Within r2SCAN+rVV10, oxygen-deficient antipolar Pbca ZrO2 with cation fractions of 3.12% Y and 3.12% Sc compensated by vacancies at 1.56% of the oxygen positions (fully relaxed, single Zr30YScO63 SQS) is found to have an effective number of nearest neighbors of Y of 6.8, a mean bond length at Y sites of 2.266 Å, an effective number of nearest neighbors of Zr of 6.8, a mean bond length at Zr sites of 2.147 Å, an effective number of nearest neighbors of Sc of 5.9 and a mean bond length at Sc sites of 2.119 Å.
Within r2SCAN+rVV10, P21/c HfO2 co-doped with 12.5% Y on the cation sublattice and 6.25% F on the anion sublattice (fully relaxed, single Hf28Y4O60F4 SQS) is found to have an effective number of nearest neighbors of Y of 6.8, a mean bond length at Y sites of 2.248 Å, an effective number of nearest neighbors of Hf of 6.7, a mean bond length at Hf sites of 2.128 Å, an effective number of nearest neighbors of O of 3.4 and a mean bond length at O sites of 2.136 Å.
Within r2SCAN+rVV10, Y-doped tetragonal (P42/nmc) Hf0.5Zr0.5O2 with Y on 6.25% of cation sites and compensating vacancies on 1.56% of O sites (-1% biaxial strain relative to the polar phase's (001) plane, lowest-energy orientation for this phase, one Hf15Zr15Y2O63 SQS cell) is found to have an effective number of nearest neighbors of Y of 7.7, a mean bond length at Y sites of 2.308 Å, an effective number of nearest neighbors of Hf of 6.5, a mean bond length at Hf sites of 2.130 Å, an effective number of nearest neighbors of Zr of 6.8 and a mean bond length at Zr sites of 2.154 Å.
Within r2SCAN+rVV10, vacancy-compensated Y-doped ZrO2 (monoclinic, P21/c) with 6.25% Y on cation sites and 1.56% vacancies on O sites (fully relaxed, single Zr30Y2O63 SQS) is found to have an effective number of nearest neighbors of Y of 6.8, a mean bond length at Y sites of 2.270 Å, an effective number of nearest neighbors of Zr of 6.6, a mean bond length at Zr sites of 2.138 Å, an effective number of nearest neighbors of O of 3.4 and a mean bond length at O sites of 2.145 Å.
Within r2SCAN+rVV10, vacancy-compensated Y-doped Pca2₁ HfO2, Y on 6.25% of cation sites and vacancies on 1.56% of O sites ((001) film, εxx = εyy = +3%, single SQS cell (Hf30Y2O63)) is found to have an effective number of nearest neighbors of Y of 6.3, a mean bond length at Y sites of 2.282 Å, an effective number of nearest neighbors of Hf of 6.4, a mean bond length at Hf sites of 2.140 Å, an effective number of nearest neighbors of O of 3.2 and a mean bond length at O sites of 2.146 Å.
polar Pca2₁ ZrO2 with cation-site fractions of 3.12% Y and 3.12% Ta (fully relaxed, single Zr30YTaO64 SQS) was studied in r2SCAN+rVV10, where its effective number of nearest neighbors of Y equals 6.8, its mean bond length at Y sites equals 2.262 Å, its effective number of nearest neighbors of Zr equals 6.7, its mean bond length at Zr sites equals 2.146 Å, its effective number of nearest neighbors of Ta equals 6.5 and its mean bond length at Ta sites equals 2.045 Å.
Within r2SCAN+rVV10, rutile TiO2 with 2 Ti replaced by Y and 1 oxygen vacancy in a supercell of 8 formula units (most stable configuration found, fully relaxed cell, orthorhombic Imm2) (remark: not checked against measurements) is found to have an effective number of neighbours coordinating yttrium of 5.9, a maximum Y displacement from the ideal position of 0.16 Å and a maximum O displacement from the ideal position of 0.26 Å.
monoclinic (P21/c) Hf0.5Zr0.5O2 with Y on 12.5% of the cation sites and Ta on 12.5% of the cation sites (stress-free, one quasi-random Hf12Zr12Y4Ta4O64 cell) was studied in r2SCAN+rVV10, where its effective number of nearest neighbors of Y equals 6.7, its mean bond length at Y sites equals 2.246 Å, its effective number of nearest neighbors of Hf equals 6.7, its mean bond length at Hf sites equals 2.131 Å, its effective number of nearest neighbors of Zr equals 6.7 and its mean bond length at Zr sites equals 2.141 Å.
Within r2SCAN+rVV10, tetragonal Hf0.5Zr0.5O2 (P42/nmc) whose cation sites are 6.25% Y and 6.25% Sc and whose O sites are 3.12% vacant for charge compensation (fully relaxed, single Hf14Zr14Y2Sc2O62 SQS) (remark: the tetragonal cell is distorted, and is tetragonal only on average) is found to have an effective number of nearest neighbors of Y of 7.8, a mean bond length at Y sites of 2.314 Å, an effective number of nearest neighbors of Hf of 6.7, a mean bond length at Hf sites of 2.135 Å, an effective number of nearest neighbors of Zr of 6.8 and a mean bond length at Zr sites of 2.161 Å.
Within r2SCAN+rVV10, rutile TiO2 with 1 Y for Ti and 1 F for O in 16 formula units (lowest arrangement found, stress-free, space group Cm) (remark: not checked against measurements; the rutile cell can't hold a distortion that may lower it) is found to have an effective number of neighbours coordinating yttrium of 5.9, a maximum Y displacement from the ideal position of 0.26 Å, a maximum O displacement from the ideal position of 0.34 Å and a maximum F displacement from the ideal position of 0.12 Å.
Within r2SCAN+rVV10, tetragonal (P42/nmc) ZrO2 with Y on 6.25% of the cation sites and Nb on 6.25% of the cation sites (clamped to the polar phase's (001) plane at -2% biaxial strain, in its own lowest orientation, one quasi-random Zr28Y2Nb2O64 cell) is found to have an effective number of nearest neighbors of Y of 7.8, a mean bond length at Y sites of 2.304 Å, an effective number of nearest neighbors of Zr of 6.7, a mean bond length at Zr sites of 2.148 Å, an effective number of nearest neighbors of Nb of 4.3 and a mean bond length at Nb sites of 1.920 Å.
Within r2SCAN+rVV10, vacancy-compensated Y-doped ZrO2 (monoclinic, P21/c) with 6.25% Y on cation sites and 1.56% vacancies on O sites (+1% biaxial strain relative to the polar phase's (001) plane, lowest-energy orientation for this phase, one Zr30Y2O63 SQS cell) is found to have an effective number of nearest neighbors of Y of 6.8, a mean bond length at Y sites of 2.277 Å, an effective number of nearest neighbors of Zr of 6.6, a mean bond length at Zr sites of 2.145 Å, an effective number of nearest neighbors of O of 3.4 and a mean bond length at O sites of 2.151 Å.
Within r2SCAN+rVV10, Y/Ta-codoped Hf0.5Zr0.5O2 in the antipolar Pbca phase, 6.25 cation% Y and 6.25 cation% Ta (fully relaxed, single Hf14Zr14Y2Ta2O64 SQS) is found to have an effective number of nearest neighbors of Y of 6.8, a mean bond length at Y sites of 2.262 Å, an effective number of nearest neighbors of Hf of 6.8, a mean bond length at Hf sites of 2.136 Å, an effective number of nearest neighbors of Zr of 6.8 and a mean bond length at Zr sites of 2.148 Å.
tetragonal ZrO2:Y,Nb (P42/nmc, 12.5% Y and 12.5% Nb relative to all cations) (fully relaxed, single Zr24Y4Nb4O64 SQS) was studied in r2SCAN+rVV10, where its effective number of nearest neighbors of Y equals 7.8, its mean bond length at Y sites equals 2.313 Å, its effective number of nearest neighbors of Zr equals 6.7, its mean bond length at Zr sites equals 2.156 Å, its effective number of nearest neighbors of Nb equals 4.3 and its mean bond length at Nb sites equals 1.914 Å.
Y/Mo co-substituted anatase TiO2 with 2 Y and 1 Mo on the Ti sublattice per 8 f.u. (lowest-energy configuration found, zero stress, space group P1) was studied in r2SCAN+rVV10 (remark: not checked against measurements; the anatase cell is partly reconstructed), where its effective number of neighbours coordinating yttrium equals 6.6, its maximum Y displacement from the ideal position equals 0.75 Å, its average distance from Mo to its bonded neighbors equals 1.841 Å, its minimum bond length around Mo equals 1.799 Å, its effective number of neighbours coordinating molybdenum equals 4.9 and its maximum Mo displacement from the ideal position equals 0.79 Å.
Within r2SCAN+rVV10, Y-doped tetragonal (P42/nmc) HfO2 with Y on 12.5% of cation sites and compensating vacancies on 3.12% of O sites (fully relaxed, single Hf28Y4O62 SQS) (remark: the tetragonal cell is distorted, and is tetragonal only on average) is found to have an effective number of nearest neighbors of Y of 7.8, a mean bond length at Y sites of 2.332 Å, an effective number of nearest neighbors of Hf of 6.7, a mean bond length at Hf sites of 2.135 Å, an effective number of nearest neighbors of O of 3.5 and a mean bond length at O sites of 2.154 Å.
rutile TiO2 with 2 Ti replaced by Y and 1 oxygen vacancy in a supercell of 8 formula units (lowest-energy configuration found, (101) film coherently strained to SnO2, space group P1) was studied in r2SCAN+rVV10 (remark: not checked against measurements), where its effective number of neighbours coordinating yttrium equals 5.9, its maximum Y displacement from the ideal position equals 0.16 Å and its maximum O displacement from the ideal position equals 0.28 Å.
Within r2SCAN+rVV10, ZrO2 in the polar orthorhombic Pca2_1 structure with Y replacing 12.5% and Ce replacing 6.25% of the cations, charge-balanced by vacancies on 3.12% of the O sites (fully relaxed, single Zr26Y4Ce2O62 SQS) (remark: the polar phase is strongly distorted) is found to have an effective number of nearest neighbors of Y of 6.7, a mean bond length at Y sites of 2.278 Å, an effective number of nearest neighbors of Zr of 6.5, a mean bond length at Zr sites of 2.144 Å, an effective number of nearest neighbors of Ce of 7.5 and a mean bond length at Ce sites of 2.319 Å.
Within r2SCAN+rVV10, tetragonal Hf0.5Zr0.5O2 (P42/nmc) whose cation sites are 6.25% Y and 6.25% Ga and whose O sites are 3.12% vacant for charge compensation (fully relaxed, single Hf14Zr14Y2Ga2O62 SQS) (remark: the tetragonal cell is distorted, and is tetragonal only on average) is found to have an effective number of nearest neighbors of Y of 7.8, a mean bond length at Y sites of 2.318 Å, an effective number of nearest neighbors of Hf of 6.7, a mean bond length at Hf sites of 2.131 Å, an effective number of nearest neighbors of Zr of 6.4 and a mean bond length at Zr sites of 2.141 Å.
Y-doped tetragonal (P42/nmc) ZrO2 with Y on 12.5% of cation sites and compensating vacancies on 3.12% of O sites (0% biaxial strain relative to the polar phase's (111) plane, lowest-energy orientation for this phase, one Zr28Y4O62 SQS cell) was studied in r2SCAN+rVV10 (remark: the tetragonal cell is distorted, and is tetragonal only on average), where its effective number of nearest neighbors of Y equals 7.8, its mean bond length at Y sites equals 2.341 Å, its effective number of nearest neighbors of Zr equals 6.7, its mean bond length at Zr sites equals 2.154 Å, its effective number of nearest neighbors of O equals 3.5 and its mean bond length at O sites equals 2.173 Å.
Within r2SCAN+rVV10, the anatase polymorph of TiO2 with 1 O-site vacancy and substitution of 2 Ti by Y per 12 formula units (lowest-energy configuration found, zero stress, space group P1) (remark: not checked against measurements) is found to have an effective number of neighbours coordinating yttrium of 5.8, a maximum Y displacement from the ideal position of 0.26 Å and a maximum O displacement from the ideal position of 0.70 Å.
(Y + Ta)-doped rutile TiO2 (16-f.u. cell, Ti sites substituted with 1 Y and 1 Ta) (stress-free Cm structure, most stable atomic arrangement found) was studied in r2SCAN+rVV10 (remark: not checked against measurements; the rutile cell can't hold a distortion that may lower it), where its effective number of neighbours coordinating yttrium equals 6, its maximum Y displacement from the ideal position equals 0.16 Å, its average distance from Ta to its bonded neighbors equals 1.979 Å, its minimum bond length around Ta equals 1.940 Å, its effective number of neighbours coordinating tantalum equals 6 and its maximum Ta displacement from the ideal position equals 0.03 Å.
Y/P-codoped Hf0.5Zr0.5O2 in the antipolar Pbca phase, 9.38 cation% Y and 9.38 cation% P (fully relaxed, single Hf13Zr13Y3P3O64 SQS) was studied in r2SCAN+rVV10, where its effective number of nearest neighbors of Y equals 6.6, its mean bond length at Y sites equals 2.280 Å, its effective number of nearest neighbors of Hf equals 6.3, its mean bond length at Hf sites equals 2.117 Å, its effective number of nearest neighbors of Zr equals 6.4 and its mean bond length at Zr sites equals 2.134 Å.
tetragonal (P42/nmc) HfO2 with Y on 6.25% of the cation sites, compensating vacancies on 1.56% of the O sites and uncompensated vacancies on 3.12% of the O sites (stress-free, one quasi-random Hf30Y2O61 cell) was studied in r2SCAN+rVV10, where its effective number of nearest neighbors of Y equals 7.7, its mean bond length at Y sites equals 2.316 Å, its effective number of nearest neighbors of Hf equals 6.5, its mean bond length at Hf sites equals 2.137 Å, its effective number of nearest neighbors of O equals 3.4 and its mean bond length at O sites equals 2.145 Å.
polar Pca2₁ Hf0.5Zr0.5O2 with cation-site fractions of 6.25% Y and 6.25% Ta ((001) film, εxx = εyy = 0%, single SQS cell (Hf14Zr14Y2Ta2O64)) was studied in r2SCAN+rVV10, where its effective number of nearest neighbors of Y equals 6.8, its mean bond length at Y sites equals 2.259 Å, its effective number of nearest neighbors of Hf equals 6.7, its mean bond length at Hf sites equals 2.132 Å, its effective number of nearest neighbors of Zr equals 6.7 and its mean bond length at Zr sites equals 2.146 Å.
Within r2SCAN+rVV10, oxygen-deficient antipolar Pbca Hf0.5Zr0.5O2 with cation fractions of 6.25% Y and 3.12% Ti compensated by vacancies at 1.56% of the oxygen positions (fully relaxed, single Zr15Hf14Y2TiO63 SQS) is found to have an effective number of nearest neighbors of Y of 6.8, a mean bond length at Y sites of 2.268 Å, an effective number of nearest neighbors of Hf of 6.6, a mean bond length at Hf sites of 2.128 Å, an effective number of nearest neighbors of Zr of 6.7 and a mean bond length at Zr sites of 2.144 Å.
Within r2SCAN+rVV10, antipolar orthorhombic (Pbca) Hf0.5Zr0.5O2 with Y on 12.5% of the cation sites and compensating vacancies on 3.12% of the O sites (stress-free, one quasi-random Hf14Zr14Y4O62 cell) is found to have an effective number of nearest neighbors of Y of 6.7, a mean bond length at Y sites of 2.283 Å, an effective number of nearest neighbors of Hf of 6.6, a mean bond length at Hf sites of 2.125 Å, an effective number of nearest neighbors of Zr of 6.6 and a mean bond length at Zr sites of 2.143 Å.
Within r2SCAN+rVV10, vacancy-compensated Y-doped Pca2₁ Hf0.5Zr0.5O2, Y on 12.5% of cation sites and vacancies on 3.12% of O sites ((001) film, εxx = εyy = +2%, single SQS cell (Hf14Zr14Y4O62)) is found to have an effective number of nearest neighbors of Y of 6.7, a mean bond length at Y sites of 2.304 Å, an effective number of nearest neighbors of Hf of 6.4, a mean bond length at Hf sites of 2.132 Å, an effective number of nearest neighbors of Zr of 6.4 and a mean bond length at Zr sites of 2.152 Å.
Within r2SCAN+rVV10, tetragonal ZrO2:Y,V (P42/nmc, 3.12% Y and 3.12% V relative to all cations) (fully relaxed, single Zr30YVO64 SQS) is found to have an effective number of nearest neighbors of Y of 7.8, a mean bond length at Y sites of 2.305 Å, an effective number of nearest neighbors of Zr of 6.6, a mean bond length at Zr sites of 2.152 Å, an effective number of nearest neighbors of V of 4.0 and a mean bond length at V sites of 1.740 Å.
Within r2SCAN+rVV10, oxygen-deficient antipolar Pbca ZrO2 with cation fractions of 6.25% Y and 3.12% Ge compensated by vacancies at 1.56% of the oxygen positions (fully relaxed, single Zr29Y2GeO63 SQS) is found to have an effective number of nearest neighbors of Y of 6.8, a mean bond length at Y sites of 2.272 Å, an effective number of nearest neighbors of Zr of 6.6, a mean bond length at Zr sites of 2.143 Å, an effective number of nearest neighbors of Ge of 5.7 and a mean bond length at Ge sites of 1.921 Å.
Within r2SCAN+rVV10, Y-substituted Pbca HfO2 (antipolar orthorhombic), Y/(all cations) = 6.25%, compensating O vacancy site fraction = 1.56% (fully relaxed, single Hf30Y2O63 SQS) is found to have an effective number of nearest neighbors of Y of 6.9, a mean bond length at Y sites of 2.282 Å, an effective number of nearest neighbors of Hf of 6.7, a mean bond length at Hf sites of 2.127 Å, an effective number of nearest neighbors of O of 3.4 and a mean bond length at O sites of 2.132 Å.
Within r2SCAN+rVV10, vacancy-compensated Y-doped Hf0.5Zr0.5O2 (monoclinic, P21/c) with 18.8% Y on cation sites and 4.69% vacancies on O sites (fully relaxed, single Hf13Zr13Y6O61 SQS) is found to have an effective number of nearest neighbors of Y of 6.5, a mean bond length at Y sites of 2.276 Å, an effective number of nearest neighbors of Hf of 6.6, a mean bond length at Hf sites of 2.126 Å, an effective number of nearest neighbors of Zr of 6.2 and a mean bond length at Zr sites of 2.122 Å.